Calculations on interstitial H near the interface of Al2O3 on cation-terminated In0.5Ga0.5As(001) (0.1 Å into the amorphous Al2O3 from interface 1, the upper cation-terminated (001) face of In0.5Ga0.5As against Al2O3, bonded to 1 O at charge +1, bonded to 1 O at charge -1) with r2SCAN (remark: one site in one model; one charge is only metastable; the H stays a proton, with its electrons on the stack's own atoms; the same calculation in HSE06 missed its lab check) yield a +1/0 CTL relative to the In$_{0.5}$Ga$_{0.5}$As VBM of 0.99 eV, a +1/-1 CTL relative to the In$_{0.5}$Ga$_{0.5}$As VBM of 0.81 eV and a 0/-1 CTL relative to the In$_{0.5}$Ga$_{0.5}$As VBM of 0.63 eV.